Simulation summary

We ran r2SCAN meta-GGA on the Σ37 (750)[001] symmetric tilt grain boundary in fcc Rh (remark: this method missed its lab check) and found that its γ$_{GB}$ is 1.502 J/m² and its V$_{exc}$ per unit area is 0.30 Å.
When the Σ29 (730)[001] symmetric tilt grain boundary in bcc Ta is calculated with r2SCAN meta-GGA (remark: this method missed its lab check), the γ$_{GB}$ is 1.633 J/m² and the V$_{exc}$ per unit area is 0.24 Å.
We ran GGA-PBEsol on the asymmetric 43.2° grain boundary (5 -8 4)/(-10 -2 1) (Σ35) in CsCl-type RuAl (remark: not checked against measurements) and found that its γ$_{GB}$ is 1.71 J/m².
When the Σ57 (227)[1-10] symmetric tilt grain boundary in fcc Al is calculated with RPBE (remark: the same calculation in r2SCAN missed its lab check), the γ$_{GB}$ is 0.349 J/m².